Computed values

Compound & Space group & System & Method & Remark & Result \\
\hline
monoclinic Mo₃V₂NbSi₂ & C2 & - & hybrid DFT (HSE06) & - & density of states within about 0.4 eV of the Fermi level 0.323 states/eV per atom; energy of mixing from V3Mo3Si2 and Nb3Mo3Si2 in the R32 structure 28.48 meV/atom \\
hexagonal ZrHfCGe & P6̄m2 & neutral carbon vacancy, 32-atom supercell & HSE03 & - & density of states within about 0.4 eV of the Fermi level 0.380 states/eV per atom \\
trigonal AlWN₂ & P3m1 & neutral native nitrogen interstitial, 32-atom supercell & DFT (r2SCAN) & - & density of states within about 0.4 eV of the Fermi level 0.182 states/eV per atom \\
6R-TaSe₂ & - & phosphorus on the selenium site (site 1 of 4), 1 of 16 replaced & HSE06+D3(BJ) & doubtful: the cells may differ in a second way, such as a distortion that only some of them made, so their differences needn't come from the stated change & density of states within about 0.4 eV of the Fermi level 0.380 states/eV per atom \\
trigonal PtRhLa₂P₂ & P3m1 & neutral lanthanum vacancy, 54-atom supercell & r2SCAN+SOC & - & density of states within about 0.4 eV of the Fermi level 0.484 states/eV per atom \\
orthorhombic Zn₃AgBa₂ & Fmmm & - & DFT-PBEsol & - & density of states within about 0.4 eV of the Fermi level 0.682 states/eV per atom \\
Ba2CuO2F2 & I4/mmm & neutral Cu vacancy, 35-atom cell & DFT (r2SCAN) & - & density of states within about 0.4 eV of the Fermi level 0.123 states/eV per atom \\
tetragonal AgCoHf₄ & P4/mmm & - & optPBE-vdW & - & density of states within about 0.4 eV of the Fermi level 0.704 states/eV per atom; spin polarisation near the Fermi level -6.26 %; largest spin moment on one atom 0.618 μB \\
orthorhombic Ta₂ZrN₄ & Cmcm & - & hybrid DFT (HSE06) & - & density of states within about 0.4 eV of the Fermi level 0.310 states/eV per atom \\
tetragonal SnFe₂U₂ & P4/mbm & indium on the tin site, x_In = 25% & LDA+SOC & doubtful: the average over energy may be far from the value at the Fermi level itself, and can even change the other way & density of states within about 0.4 eV of the Fermi level 1.589 states/eV per atom \\
Hf3Ni2Si3Ge & Cm & - & DFT (r2SCAN) & - & density of states within about 0.4 eV of the Fermi level 0.341 states/eV per atom; energy of mixing from Hf3Ni2Si4 and Hf3Ni2Ge4 in the C2/m structure -4.136 meV/atom \\
hexagonal Cu₄Sc₃Si₂ & P6̄2m & neutral copper antisite on the silicon site, 27-atom supercell & DFT-PBEsol & - & density of states within about 0.4 eV of the Fermi level 0.605 states/eV per atom \\
trigonal MoP & P3m1 & - & vdW-DF3-opt1 & - & density of states within about 0.4 eV of the Fermi level 0.411 states/eV per atom \\
C15 Co₂Ti & - & - & SOGGA & - & density of states within about 0.4 eV of the Fermi level 1.380 states/eV per atom \\
V4Cr & R-3m & neutral Cr vacancy, 35-atom cell & DFT (r2SCAN) & - & density of states within about 0.4 eV of the Fermi level 1.250 states/eV per atom \\
tetragonal RhIr₃La₂Ge₄ & P4̄m2 & neutral iridium antisite on the germanium site (site 3 of 3), 30-atom supercell & r2SCAN-L & - & density of states within about 0.4 eV of the Fermi level 0.548 states/eV per atom \\
TaNbRu3Co3 & P-4m2 & Ir substituting for Ru (next to 4 Co, 4 Nb and 4 Ru), 16.7% Ir & DFT (r2SCAN) & - & density of states within about 0.4 eV of the Fermi level 0.965 states/eV per atom \\
V2PdCu & P4/mmm & - & LDA (VWN) & - & density of states within about 0.4 eV of the Fermi level 1.042 states/eV per atom \\
orthorhombic CoMoP & Pnma & - & hybrid DFT (HSE06) & - & density of states within about 0.4 eV of the Fermi level 0.334 states/eV per atom \\
tetragonal Al₂Co₂Ti & I4/mmm & neutral aluminum vacancy, 25-atom supercell & DFT (r2SCAN) & - & density of states within about 0.4 eV of the Fermi level 0.765 states/eV per atom; spin polarisation near the Fermi level -41.91 %; largest spin moment on one atom 1.820 μB \\
Ra2ScPtO6 & Fm-3m & neutral O vacancy, 40-atom cell & MGGAC & - & density of states within about 0.4 eV of the Fermi level 0.501 states/eV per atom \\
RuRh7 & Fm-3m & neutral O interstitial, 32-atom cell & HSE12 & - & density of states within about 0.4 eV of the Fermi level 0.759 states/eV per atom \\
hexagonal AuZr₂C & P6₃/mmc & - & HISS & - & density of states within about 0.4 eV of the Fermi level 0.566 states/eV per atom \\
AuIn2 & Fm-3m & - & DFT (LDA) & doubtful & density of states within about 0.4 eV of the Fermi level 0.310 states/eV per atom \\